Relaxed structures from a DFT study of P on As's site at the Ga core of the 90° Shockley partial in GaAs (F-43m)

They can include metastable forms and reference structures, such as a clean host or a free molecule. Learned potentials proposed many of the starting structures, and made any amorphous part.

The defect in the dipole's cell (As287Ga288P, charge +3, net moment 1 μB), relaxed in r2SCAN:
576
Lattice="19.6274 -19.6999 0.0151 21.968 19.6999 -0.0305 0 0 16.0337" pbc="T T T"
As 20.435 -16.824 0.016
Ga 22.722 -15.989 0.021
As 15.679 -13.536 0.013
As 22.619 -13.535 0.012
Ga 17.997 -12.712 0.014
Ga 24.896 -12.671 0.005
As 10.979 -10.263 0.023
As 17.967 -10.251 0.007
Ga 20.285 -9.436 0.005
As 20.323 -6.976 -0.001
Ga 29.505 -6.199 0.014
Ga 8.609 -6.122 0.02
As 8.531 -3.651 0.025
As 29.563 -3.743 0.008
Ga 3.818 -2.871 0.021
Ga 1.116 0.42 0.027
Ga 14.433 0.73 -0.007
As 35.447 2.822 0.004
As 7.622 2.893 -0.003
Ga 37.757 3.707 -0.009
As 30.6 6.099 0.029
As 16.685 6.174 -0.008
As 23.582 6.166 -0.008
Ga 32.938 6.947 0
Ga 18.996 6.979 -0.011
Ga 25.915 6.977 -0.002
As 12.135 9.416 -0.014
As 19.015 9.427 -0.003
As 25.951 9.439 -0.003
Ga 14.431 10.211 0.021
Ga 21.318 10.258 -0.009
Ga 28.278 10.259 0.011
As 21.282 12.715 -0.011
As 28.258 12.729 -0.003
Ga 16.691 13.464 -0.012
Ga 23.586 13.539 -0.011
As 23.481 15.996 -0.019
Ga 18.853 16.797 -0.02
As 3.467 -0.418 0.092
Ga 8.005 0.437 0.091
Ga 30.587 3.614 0.082
As 14.406 12.646 0.065
Ga 31.875 -3.017 0.213
As 32.434 -0.628 0.723
As 34.728 -0.621 1.741
Ga 11.057 0.668 1.768
As 12.22 -3.61 1.885
As 28.79 -0.477 1.942
Ga 24.329 0.429 1.923
As 10.918 3.053 1.942
As 16.985 -16.819 2.014
Ga 19.287 -15.983 2.02
As 19.168 -13.533 2.015
As 26.038 -13.496 1.996
Ga 14.469 -12.754 2.018
Ga 21.47 -12.711 2.013
As 14.465 -10.27 2.012
As 21.436 -10.257 2.006
As 28.302 -10.244 1.99
Ga 30.614 -9.503 1.999
Ga 9.813 -9.412 2.032
Ga 16.798 -9.444 2.014
Ga 23.736 -9.429 2.007
As 30.606 -7.079 2.004
As 16.84 -6.972 2.014
As 23.767 -6.978 2
As 9.821 -6.918 2.022
Ga 19.177 -6.161 2.005
Ga 26.071 -6.17 1.997
Ga 12.168 -6.1 1.957
As 5.035 -3.67 2.032
As 19.305 -3.697 2.005
As 26.165 -3.715 1.991
Ga 35.108 -3.039 2.006
Ga 14.635 -2.866 1.952
Ga 21.645 -2.861 1.992
Ga 28.47 -2.933 2.007
As 15.063 -0.403 2.01
As 21.97 -0.413 1.972
Ga 17.444 0.43 1.985
Ga 39.28 0.43 1.975
As 4.24 2.875 2.01
As 17.678 2.877 1.978
As 24.632 2.874 1.978
Ga 34.156 3.567 2.008
Ga 20.008 3.705 1.98
Ga 27.009 3.668 1.992
Ga 6.484 3.771 1.98
Ga 13.243 3.776 1.959
As 27.086 6.136 1.997
As 34.1 6.067 1.996
As 13.261 6.202 1.983
As 20.12 6.155 1.994
Ga 29.435 6.934 2.039
Ga 8.687 7.032 1.954
Ga 15.565 6.981 2.004
Ga 22.435 6.988 1.995
As 15.575 9.414 2.02
As 22.471 9.445 1.997
As 29.459 9.422 2.015
Ga 17.869 10.236 2.003
Ga 24.789 10.269 1.999
As 17.833 12.683 2.003
As 24.766 12.732 1.996
Ga 20.119 13.521 1.994
Ga 27.084 13.564 2.003
As 20.01 15.975 1.984
Ga 22.291 16.813 1.983
As 21.974 19.271 1.992
Ga 32.892 -6.301 2.111
Ga 7.353 -2.801 2.063
Ga 4.665 0.433 2.072
As 31.708 2.768 2.135
As 32.856 -3.872 2.237
As 7.075 -0.337 2.212
Ga 31.034 0.394 2.45
As 11.729 -0.422 3.821
Ga 11.132 -2.846 3.945
As 38.084 -0.432 3.917
Ga 27.646 0.404 3.896
Ga 35.697 0.412 3.878
As 20.44 -16.824 4.023
Ga 22.726 -15.987 4.028
As 15.675 -13.547 4.018
As 22.614 -13.54 4.019
Ga 17.996 -12.721 4.017
Ga 24.9 -12.712 4.016
As 10.98 -10.274 4.029
As 17.969 -10.262 4.013
As 24.861 -10.27 4.009
Ga 27.153 -9.468 3.999
Ga 13.303 -9.409 4.01
Ga 20.287 -9.443 4.01
As 20.326 -6.984 4.004
As 27.156 -7.038 4.002
As 13.322 -6.917 3.993
Ga 29.467 -6.333 4.007
Ga 22.639 -6.155 4.002
Ga 15.673 -6.119 4.007
Ga 8.663 -6.042 4.035
As 29.46 -3.919 3.996
As 36.241 -3.77 4.029
As 22.758 -3.699 3.994
As 15.763 -3.638 4.007
As 8.672 -3.528 4.043
Ga 3.793 -2.881 4.024
Ga 18.151 -2.859 3.997
Ga 25.074 -2.875 3.991
As 3.471 -0.422 4.029
As 18.468 -0.409 4.027
As 25.344 -0.422 3.962
Ga 1.14 0.425 4.002
Ga 20.844 0.427 3.986
Ga 14.024 0.467 4.049
As 28.147 2.826 4.019
As 14.287 2.9 3.97
As 21.133 2.874 3.983
As 35.418 2.853 3.996
As 7.558 3.002 4.013
Ga 16.597 3.704 3.998
Ga 23.477 3.704 3.981
Ga 37.755 3.696 3.98
Ga 9.814 3.87 4.01
As 16.678 6.15 4.006
As 23.589 6.163 3.993
As 9.829 6.278 3.963
Ga 32.939 6.932 4.009
Ga 12.136 7.012 3.995
Ga 18.984 6.97 3.999
Ga 25.923 6.982 3.997
As 12.132 9.437 3.999
As 19.012 9.418 4.002
As 25.965 9.452 3.999
Ga 14.439 10.197 4.033
Ga 21.313 10.253 4.001
Ga 28.297 10.285 4.011
As 21.276 12.708 3.998
As 28.299 12.771 4.003
Ga 16.691 13.48 4.015
Ga 23.579 13.531 3.997
As 23.464 15.988 3.989
Ga 18.856 16.816 3.98
Ga 30.57 3.606 4.13
As 30.594 6.092 4.072
As 14.424 12.623 4.074
Ga 31.669 -3.044 4.24
Ga 8.046 0.62 4.32
As 31.154 -0.641 4.768
Ga 10.262 0.626 5.446
As 28.85 -0.625 5.755
As 34.783 -0.484 5.927
Ga 39.256 0.419 5.93
As 10.934 2.943 5.94
As 16.962 -16.827 6.019
Ga 19.272 -15.995 6.025
As 19.158 -13.542 6.025
As 26.034 -13.494 6.036
Ga 14.507 -12.712 6.022
Ga 21.462 -12.721 6.024
As 21.428 -10.266 6.017
As 14.484 -10.243 6.01
As 28.302 -10.24 6.008
Ga 30.61 -9.484 6.023
Ga 9.815 -9.415 6.034
Ga 16.811 -9.427 6.011
Ga 23.728 -9.441 6.012
As 30.605 -7.056 6.032
As 16.849 -6.962 5.999
As 23.753 -6.992 6.008
As 9.824 -6.921 6.035
Ga 19.183 -6.155 6.003
Ga 26.057 -6.199 6.007
Ga 12.169 -6.087 6.018
As 26.125 -3.755 6.004
As 4.999 -3.704 6.023
As 19.307 -3.696 5.991
As 12.222 -3.592 6.023
Ga 28.426 -3.029 5.981
Ga 21.646 -2.863 5.994
Ga 35.083 -2.947 6.016
Ga 7.305 -2.833 6.036
Ga 14.628 -2.802 6.041
As 21.961 -0.414 5.986
Ga 17.322 0.428 6.045
Ga 24.291 0.44 5.978
As 4.223 2.884 6.026
As 17.693 2.867 6.002
As 24.609 2.883 5.994
Ga 20.017 3.696 5.993
Ga 26.972 3.696 5.993
Ga 34.236 3.684 6.038
Ga 6.481 3.771 6.042
Ga 13.216 3.752 5.985
As 34.154 6.146 6.012
As 13.254 6.184 5.992
As 20.121 6.151 6.001
As 27.073 6.156 6.009
Ga 8.69 7.032 5.987
Ga 15.558 6.973 6.015
Ga 22.437 6.979 5.998
Ga 29.418 6.962 6.048
As 15.576 9.408 6.034
As 22.47 9.436 6.003
As 29.453 9.44 6.023
Ga 17.873 10.226 6.008
Ga 24.786 10.254 6.004
As 17.843 12.669 6.007
As 24.753 12.715 6
Ga 20.122 13.53 6
Ga 27.069 13.536 6.003
As 20.012 15.988 5.989
Ga 22.295 16.824 5.992
As 21.988 19.284 5.971
Ga 32.901 -6.29 6.088
As 6.765 -0.414 6.135
Ga 4.473 0.431 6.073
As 31.908 2.819 6.15
As 32.869 -3.858 6.169
As 14.92 -0.344 6.158
Ga 32.555 0.439 6.457
As 10.182 -0.406 7.721
Ga 10.821 -2.807 7.935
As 25.499 -0.419 7.919
Ga 27.897 0.417 7.887
Ga 35.937 0.387 7.883
As 20.43 -16.825 8.035
Ga 22.716 -15.988 8.043
As 15.679 -13.536 8.03
As 22.616 -13.535 8.031
Ga 17.998 -12.712 8.03
Ga 24.894 -12.671 8.028
As 10.979 -10.263 8.041
As 17.966 -10.251 8.021
As 24.874 -10.23 8.02
Ga 13.311 -9.432 8.019
Ga 20.285 -9.435 8.02
Ga 27.174 -9.422 8.01
As 13.353 -6.956 7.998
As 20.322 -6.975 8.012
As 27.198 -6.98 8.014
Ga 15.699 -6.151 8.009
Ga 22.638 -6.151 8.011
Ga 29.506 -6.202 8.03
Ga 8.596 -6.135 8.04
As 36.233 -3.794 8.003
As 8.504 -3.67 8.047
As 15.824 -3.689 7.996
As 22.759 -3.69 8.002
As 29.564 -3.745 8.024
Ga 3.813 -2.872 8.04
Ga 18.186 -2.874 8.001
Ga 25.081 -2.86 8
As 18.528 -0.428 7.983
As 38.238 -0.438 7.971
Ga 1.11 0.42 8.044
Ga 20.854 0.428 7.979
As 35.448 2.821 8.021
As 7.619 2.89 8.02
As 21.14 2.874 7.999
As 28.18 2.856 7.976
As 14.348 3.007 8.005
Ga 23.475 3.712 8
Ga 37.758 3.707 8.008
Ga 9.86 3.794 7.954
Ga 16.641 3.76 8.002
As 30.599 6.099 8.046
As 9.832 6.22 7.973
As 16.71 6.191 8.014
As 23.581 6.165 8.008
Ga 32.937 6.946 8.017
Ga 12.13 6.997 7.995
Ga 19.007 6.997 8.007
Ga 25.914 6.974 8.015
As 12.132 9.42 8.002
As 19.025 9.441 8.015
As 25.948 9.436 8.014
Ga 14.431 10.212 8.039
Ga 21.324 10.267 8.008
Ga 28.274 10.251 8.028
As 21.284 12.721 8.006
As 28.248 12.72 8.015
Ga 16.692 13.466 8.005
Ga 23.588 13.541 8.006
As 23.477 15.998 8
Ga 18.855 16.798 7.997
As 3.46 -0.418 8.11
Ga 7.887 0.422 8.129
Ga 30.585 3.614 8.098
As 14.406 12.647 8.082
Ga 31.875 -3.017 8.229
Ga 13.879 0.626 8.23
As 32.434 -0.628 8.74
Ga 11.622 0.626 9.378
As 34.728 -0.62 9.757
As 12.238 -3.583 9.884
Ga 24.336 0.43 9.932
As 10.962 2.944 9.933
As 16.984 -16.819 10.033
Ga 19.286 -15.984 10.04
As 19.167 -13.532 10.033
As 26.038 -13.5 10.016
Ga 14.469 -12.753 10.035
Ga 21.468 -12.711 10.033
As 14.465 -10.27 10.029
As 21.435 -10.256 10.024
As 28.301 -10.245 10.007
Ga 30.613 -9.503 10.018
Ga 9.816 -9.406 10.049
Ga 16.798 -9.443 10.027
Ga 23.734 -9.427 10.024
As 30.606 -7.079 10.022
As 16.841 -6.973 10.023
As 23.765 -6.976 10.017
As 9.828 -6.911 10.037
Ga 19.177 -6.16 10.018
Ga 26.069 -6.167 10.014
Ga 12.175 -6.074 9.968
As 19.307 -3.698 10.013
As 26.162 -3.712 10.007
Ga 35.109 -3.039 10.024
Ga 21.646 -2.86 10.005
Ga 28.469 -2.933 10.023
Ga 14.671 -2.828 9.978
As 28.787 -0.477 9.956
As 15.198 -0.409 10.013
As 21.982 -0.412 9.971
Ga 17.497 0.428 10.001
Ga 39.284 0.431 9.995
As 4.234 2.874 10.03
As 17.718 2.877 10.002
As 24.632 2.876 9.995
Ga 34.155 3.567 10.025
Ga 20.027 3.708 10.005
Ga 27.009 3.67 10.008
Ga 6.483 3.763 9.997
Ga 13.205 3.84 9.985
As 27.087 6.138 10.014
As 34.1 6.067 10.013
As 13.269 6.249 10.014
As 20.13 6.16 10.01
Ga 8.69 7.03 9.968
Ga 15.578 6.996 10.018
Ga 22.44 6.992 10.013
As 15.583 9.426 10.037
As 22.474 9.448 10.014
As 29.462 9.425 10.032
Ga 17.876 10.246 10.019
Ga 24.79 10.269 10.017
As 17.836 12.691 10.021
As 24.764 12.731 10.014
Ga 20.123 13.526 10.012
Ga 27.081 13.56 10.022
As 20.012 15.979 10.002
Ga 22.293 16.816 10.003
As 21.98 19.274 10.017
Ga 32.892 -6.3 10.128
As 5.027 -3.676 10.051
Ga 7.345 -2.807 10.092
Ga 4.639 0.429 10.105
Ga 29.436 6.937 10.056
As 31.707 2.769 10.151
As 32.856 -3.872 10.254
As 7.027 -0.352 10.258
Ga 31.032 0.395 10.466
As 11.789 -0.372 11.686
Ga 11.178 -2.771 11.939
As 38.084 -0.432 11.935
Ga 27.644 0.405 11.912
Ga 35.697 0.413 11.895
As 20.441 -16.824 12.044
Ga 22.727 -15.99 12.049
As 15.675 -13.547 12.035
As 22.614 -13.541 12.038
Ga 17.995 -12.72 12.034
Ga 24.899 -12.713 12.031
As 10.98 -10.271 12.045
As 17.968 -10.261 12.029
As 24.86 -10.269 12.026
Ga 27.153 -9.467 12.015
Ga 13.303 -9.404 12.025
Ga 20.285 -9.441 12.027
As 20.324 -6.983 12.021
As 27.155 -7.037 12.018
As 13.324 -6.91 12.003
Ga 29.466 -6.332 12.025
Ga 22.637 -6.152 12.019
Ga 15.681 -6.132 12.023
Ga 8.674 -6.023 12.047
As 29.458 -3.919 12.012
As 36.241 -3.769 12.047
As 15.784 -3.66 12.018
As 22.757 -3.696 12.01
Ga 3.796 -2.881 12.046
Ga 18.17 -2.866 12.015
Ga 25.073 -2.872 12.008
As 18.56 -0.422 12.017
As 25.342 -0.419 11.979
Ga 1.144 0.424 12.034
Ga 14.078 0.438 11.982
Ga 20.903 0.428 12.003
As 28.146 2.827 12.035
As 14.296 2.891 11.971
As 21.147 2.878 12.011
As 35.417 2.854 12.013
As 7.578 2.997 12.023
Ga 16.595 3.703 11.996
Ga 23.486 3.709 12.005
Ga 37.755 3.696 11.999
Ga 9.848 3.839 11.951
As 16.685 6.15 12.019
As 23.595 6.168 12.011
As 9.838 6.257 11.963
Ga 32.939 6.934 12.026
Ga 12.134 7.024 12.015
Ga 18.988 6.972 12.012
Ga 25.928 6.987 12.015
As 12.13 9.446 12.026
As 19.015 9.42 12.018
As 25.97 9.457 12.017
Ga 14.44 10.201 12.048
Ga 21.315 10.255 12.018
Ga 28.302 10.292 12.028
As 21.278 12.71 12.016
As 28.308 12.779 12.019
Ga 16.692 13.482 12.033
Ga 23.58 13.532 12.015
As 23.466 15.988 12.01
Ga 18.856 16.817 11.999
As 8.703 -3.508 12.053
As 3.476 -0.422 12.075
Ga 30.57 3.607 12.147
As 30.595 6.093 12.089
As 14.424 12.626 12.092
Ga 31.668 -3.044 12.257
Ga 8.061 0.612 12.328
As 31.152 -0.64 12.784
Ga 10.336 0.679 13.312
As 28.847 -0.624 13.772
As 34.781 -0.484 13.943
Ga 39.254 0.42 13.95
As 10.945 2.972 13.937
As 16.962 -16.826 14.037
Ga 19.271 -15.995 14.044
As 19.157 -13.541 14.042
As 26.04 -13.495 14.049
Ga 14.506 -12.71 14.039
Ga 21.462 -12.72 14.042
As 21.427 -10.265 14.035
As 14.483 -10.241 14.026
As 28.304 -10.245 14.019
Ga 30.608 -9.479 14.044
Ga 9.817 -9.409 14.05
Ga 16.813 -9.432 14.031
Ga 23.727 -9.44 14.027
As 16.851 -6.969 14.02
As 23.752 -6.991 14.025
As 9.83 -6.913 14.048
Ga 19.185 -6.159 14.024
Ga 26.056 -6.199 14.024
Ga 12.173 -6.077 14.027
As 26.124 -3.754 14.021
As 5.014 -3.7 14.041
As 19.315 -3.699 14.014
As 12.225 -3.578 14.03
Ga 28.425 -3.028 13.998
Ga 21.654 -2.863 14.016
Ga 35.081 -2.946 14.033
Ga 7.326 -2.832 14.041
As 15.076 -0.407 14.029
As 21.977 -0.415 14.02
Ga 17.457 0.431 14.015
Ga 24.303 0.441 14.005
As 4.237 2.881 14.043
As 17.683 2.877 14.016
As 24.616 2.884 14.017
Ga 13.237 3.734 13.98
Ga 20.016 3.703 14.016
Ga 26.976 3.698 14.013
Ga 6.491 3.77 14.04
As 34.154 6.146 14.029
As 13.261 6.173 14.007
As 20.123 6.155 14.017
As 27.076 6.158 14.027
Ga 8.696 7.025 13.982
Ga 15.557 6.977 14.019
Ga 22.44 6.982 14.016
As 15.576 9.41 14.049
As 22.471 9.438 14.02
As 29.456 9.444 14.04
Ga 17.873 10.225 14.023
Ga 24.789 10.257 14.021
As 17.843 12.668 14.024
As 24.758 12.718 14.018
Ga 20.122 13.529 14.018
Ga 27.075 13.542 14.018
As 20.011 15.986 14.007
Ga 22.294 16.823 14.011
As 21.984 19.283 13.994
As 30.604 -7.052 14.052
Ga 32.9 -6.289 14.106
Ga 14.643 -2.867 14.056
Ga 4.517 0.427 14.109
Ga 34.236 3.684 14.055
Ga 29.421 6.966 14.065
As 32.868 -3.857 14.186
As 6.825 -0.409 14.17
As 31.908 2.82 14.166
Ga 32.553 0.439 14.473
As 10.443 -0.344 15.717
As 25.502 -0.42 15.946
Ga 27.899 0.417 15.908
Ga 35.934 0.388 15.899
Ga 9.834 3.82 15.928
As 24.874 -10.231 16.034
Ga 13.311 -9.433 16.034
Ga 27.176 -9.426 16.023
As 13.35 -6.955 16.012
As 27.199 -6.983 16.03
Ga 15.7 -6.165 16.031
Ga 22.64 -6.152 16.031
As 36.231 -3.796 16.02
As 15.832 -3.7 16.024
As 22.762 -3.691 16.025
Ga 18.196 -2.878 16.023
Ga 25.083 -2.861 16.02
Ga 10.854 -2.797 15.972
As 18.53 -0.43 16.021
As 38.233 -0.439 15.987
Ga 20.861 0.426 16.012
As 21.138 2.873 16.018
As 28.183 2.855 15.994
P 14.3 3.031 15.998
Ga 16.583 3.741 16.012
Ga 23.475 3.713 16.019
As 9.834 6.238 15.985
Ga 12.136 6.993 16.003
